{"compound": "silver nickel chloride (AgNiCl₄)", "space_group": "P2/m, monoclinic", "method": "r²SCAN+rVV10", "formation energy per atom [eV atom⁻¹]": -0.82}
{"compound": "Nb3Mn2FeB3", "space_group": "Cmcm", "method": "r2SCAN", "formation energy per atom [eV atom⁻¹]": -0.53}
{"compound": "Sc-Pt-Al compound Sc₂Pt₂Al", "space_group": "C2/m, monoclinic", "method": "r2SCAN", "formation energy per atom [eV atom⁻¹]": -1.17}
{"compound": "BaSrPtH6", "space_group": "Aea2", "method": "r2SCAN", "formation energy per atom [eV atom⁻¹]": -0.66}
{"compound": "lithium nickel chromium oxide (Li₄Ni₂Cr₃O₉)", "space_group": "C2, monoclinic", "method": "r²SCAN+U", "formation energy per atom [eV atom⁻¹]": -2.06}
{"compound": "lutetium silver selenide (Lu₅AgSe₈)", "space_group": "C2/m, monoclinic", "method": "r²SCAN+rVV10", "formation energy per atom [eV atom⁻¹]": -1.84}
{"compound": "changchengite (BiIrS)", "method": "vdW-DF3-opt2", "formation energy per atom [eV atom⁻¹]": -0.28}
{"compound": "CsNiCrBr6", "space_group": "F-43m", "method": "r²SCAN+U", "formation energy per atom [eV atom⁻¹]": -0.93}
{"compound": "MnRhSb", "space_group": "P4/nmm", "method": "PBE", "formation energy per atom [eV atom⁻¹]": -0.19}
{"compound": "TaReOsSi", "space_group": "F-43m", "method": "r2SCAN", "formation energy per atom [eV atom⁻¹]": -0.36}
{"compound": "KAs₄O₆Br", "space_group": "P6/mmm, hexagonal", "method": "r²SCAN+rVV10", "formation energy per atom [eV atom⁻¹]": -1.44}
{"compound": "LaIrPtAl2", "space_group": "I4mm", "method": "PBE", "formation energy per atom [eV atom⁻¹]": -0.98}
{"compound": "Li₂VIO₇", "space_group": "P1, triclinic", "method": "r²SCAN+U", "formation energy per atom [eV atom⁻¹]": -1.54}
{"compound": "brucite-type Fe(OH)₂", "method": "r²SCAN+U+rVV10", "formation energy per atom [eV atom⁻¹]": -1.25, "measured": "formation enthalpy = -568 kJ/mol (CdI2 type, 298 K)"}
{"compound": "Ti-Ni-Al compound TiNiAl", "space_group": "Cmcm, orthorhombic", "method": "r2SCAN", "formation energy per atom [eV atom⁻¹]": -0.55}
{"compound": "lutetium ruthenium silicide (LuRuSi)", "space_group": "Pnma, orthorhombic", "method": "PBE", "formation energy per atom [eV atom⁻¹]": -0.83}